## Cu2Pt3 (R-3m), neutral Pt-on-Cu antisite (Pt_Cu), 35-atom cell, Cu-rich growth conditions
r²SCAN results
formation enthalpy: 0.50 eV

## Sn2Pd6Te (P-62m), neutral Pd-site vacancy (V_Pd) (12-fold site), 27-atom supercell, elemental reference states
r2SCAN-L results
remark: doubtful: it includes the strain energy of another functional's geometry
formation enthalpy: 0.51 eV

## Cr2SnTe4 (I41/amd), neutral Sn-site vacancy (V_Sn), 28-atom supercell, elemental reference states
r²SCAN results
formation enthalpy: -0.19 eV

## MgZr3Ni8 (Cm), neutral Mg-on-Zr antisite (next to 1 Mg, 12 Ni and 3 Zr), 36-atom cell, from the pure elements
LDA results
remark: doubtful: it includes the strain energy of another functional's geometry
formation enthalpy: 1.04 eV

## AlV2N (P63/mmc), neutral Al-site vacancy (v_Al), 32-atom supercell, elemental reference states
MS-B86bl results
remark: doubtful: it includes the strain energy of another functional's geometry
formation enthalpy: 2.61 eV

## ordered Hf0.8Zr0.2S1.2Se0.8 (P3m1), neutral Se-site vacancy (V_Se) (site 4 of 4), 45-atom supercell, elemental reference states
r2SCAN+D3(BJ) results
formation enthalpy: 3.98 eV

## Pd5PtLa8 (I-4), neutral La-site vacancy (V_La) (next to 3 Pd), 28-atom supercell, elemental reference states
HSE06 results
remark: doubtful: it includes the strain energy of another functional's geometry
formation enthalpy: 1.67 eV

## Al2In3N3As2 (Cm), neutral In-site vacancy (V_In) (site 1 of 3), 30-atom supercell, elemental reference states
PET-MAD-S 1.6 (machine-learned potential) results
formation enthalpy: 1.60 eV

## RuScK2O6 (Fm-3m), neutral O-site vacancy (V_O), 40-atom supercell, elemental reference states
HSE06 results
remark: doubtful: it includes the strain energy of another functional's geometry
formation enthalpy: 1.06 eV

## Au4GeBi2 (P21/m), neutral Ge self-interstitial (Ge_i), 28-atom supercell, elemental reference states
PBEsol results
formation enthalpy: 0.42 eV

## Cu2TeCl6, neutral Te-site vacancy (V_Te) in a sheet, 36-atom supercell, elemental reference states
PET-OMat-S+D3(BJ) (machine-learned potential) results
formation enthalpy: 0.94 eV

## HfPd2Si2 (I4/mmm), neutral Pd-on-Hf antisite, 25-atom cell, from the pure elements
r²SCAN results
formation enthalpy: 1.91 eV

## Al3PtHf3Ge2 (P31m), neutral Pt-on-Hf antisite (Pt_Hf), 27-atom supercell, elemental reference states
r²SCAN results
formation enthalpy: 0.80 eV

## ZnO (P3m1), neutral O vacancy (site 2 of 5), 30-atom cell, O-rich
r²SCAN results
formation enthalpy: 4.15 eV

## InAl2B2As5 (P1), neutral B vacancy (site 2 of 2), 30-atom cell, from the pure elements
HSE06 results
remark: doubtful: it includes the strain energy of another functional's geometry
formation enthalpy: 0.96 eV

## Sn3InPd4Ba2 (P-4m2), neutral In-on-Pd antisite (In_Pd) (site 3 of 3), 30-atom supercell, elemental reference states
SCAN+rVV10 results
remark: doubtful: it includes the strain energy of another functional's geometry
formation enthalpy: 0.37 eV

## ordered W1.5Mo0.5C (P2/m), neutral H interstitial (H_i), 36-atom supercell, elemental reference states
r2SCAN+SOC results
formation enthalpy: 0.55 eV

## Sn4Ir4Sr3 (I-42m), neutral Sr-site vacancy (V_Sr), 33-atom supercell, elemental reference states
HSE06 results
remark: doubtful: it includes the strain energy of another functional's geometry
formation enthalpy: 2.49 eV

## ordered In0.2Ga0.8P (R3m), neutral Ga-site vacancy (V_Ga) (site 2 of 4), 30-atom supercell, elemental reference states
BLYP+D3(BJ) results
remark: doubtful: it includes the strain energy of another functional's geometry
formation enthalpy: 4.21 eV

## Zn2Cr3AlSe8 (R-3m), neutral Cr interstitial, 28-atom cell, from the pure elements
HSE06 results
remark: doubtful: it includes the strain energy of another functional's geometry
formation enthalpy: 1.48 eV

## NiCo5Fe2 (I4/mmm), neutral Ni-site vacancy (V_Ni), 32-atom supercell, elemental reference states
PBEsol results
formation enthalpy: 2.20 eV

## AlTiZrSc (P4/nmm), neutral Zr-on-Ti antisite (Zr_Ti), 32-atom supercell, elemental reference states
HSE06 results
remark: doubtful: it includes the strain energy of another functional's geometry
formation enthalpy: 0.02 eV

## TiCuGe (P63mc), neutral Cu-site vacancy (V_Cu), 36-atom supercell, elemental reference states
r²SCAN results
formation enthalpy: 0.19 eV

## Pt2AuCu5 (I4/mmm), neutral Pt vacancy, 32-atom cell, from the pure elements
r2SCAN+SOC results
formation enthalpy: 1.59 eV